Computed values

Task: estimate the DFT (PBEsol) result for a S-for-Br substitution (2-fold site) in TlPbBr3 (Cmcm) (1/18 substitution).
Answer: substitution energy E_sub 2.21 eV

Q: What does DFT (PBEsol) give for the MgHg2Te3(010) surface (Imm2) (20.6 Å thick)?
A: The E_vac − E_CBM is 4.60 eV.

Task: estimate the HSE03 result for Au3Sb (Pmmn).
Answer: density of electronic states g(E) within roughly 0.4 eV on either side of the Fermi level 0.291 states/eV per atom

Task: estimate the HSE06 hybrid DFT result for an O-for-F substitution (10-fold site) in K2ThF6 (P-62m) (doped with 16.7% oxygen).
Answer: theoretical width of the largest electronic gap close to EF 3.726 eV, theoretical occupied-unoccupied gap 3.673 eV, net μ_spin per cell 1 μ_B and highest spin magnetic moment among all atomic sites 0.919 μ_B

Q: What does HISS give for the La3Ni7Cu2(100) surface (C2/m) (8.2 Å thick)?
A: The density of electronic states g(E) within roughly 0.2 eV on either side of the Fermi level is 0.417 states/eV per atom.

Q: What does r2SCAN meta-GGA give for the ScCr2Ga4(101) surface (I4/mmm) (11.8 Å thick) (remark: doubtful: the cells may be in different spin or electronic states, so their differences needn't come from the stated change)?
A: The highest spin magnetic moment among all atomic sites is 3.478 μ_B.

Task: estimate the DFT (PBEsol) result for a neutral Pt vacancy defect in Ru3PtPd2Si3 (Pm) (36-site supercell, all Δμ = 0 relative to the elemental phases).
Answer: E_f 1.52 eV

Q: What does r2SCAN meta-GGA give for SnPb3HgSe5 (Cm) (remark: doubtful: the cell and its end members may not have kept one structure)?
A: The energy relative to the composition-weighted average of Sn4HgSe5 and Pb4HgSe5 in their C2/m forms is -0.274 meV/atom.

Q: What does HSE06 hybrid DFT give for CaAgGa4 (C2/m) (remark: doubtful: it includes the strain energy of another functional's geometry)?
A: The E_form is -0.24 eV/atom.

Task: estimate the DFT (PBEsol) result for Zr2PtNi3Si4 (P-4m2).
Answer: density of electronic states g(E) within roughly 0.4 eV on either side of the Fermi level 0.460 states/eV per atom

Q: What does DFT (PBEsol) give for neutral interstitial O in Ag3MnP2O8 (P-1) (42-atom host supercell)?
A: The highest spin magnetic moment among all atomic sites is 3.323 μ_B.

Q: What does vdW-DF-cx give for the Sn2AsTe(11-20) surface (R3m) (8.2 Å thick)?
A: The density of electronic states g(E) within roughly 0.2 eV on either side of the Fermi level is 0.236 states/eV per atom.